α-cristobalite SiO2(101) with 4.9 single silanols per nm², band of the O-H stretch of hydrogen-bonded OH bonded to Ru and Si (one mode per cell) at the reacting site after the step O-Ru(C5H5)(CO)2* + H2O → O-Ru(OH)(CO)2* + CpH (earlier: RuCpEt(CO)2 binds at O-H and loses Et as C2H6), 1.6 nm² cell by r²SCAN+rVV10 (remark: such values missed their lab check in r2SCAN+rVV10; the product may have lower forms; rough for a hydrogen-bonded group) => anharmonic frequency (Morse estimate) 3394 1/cm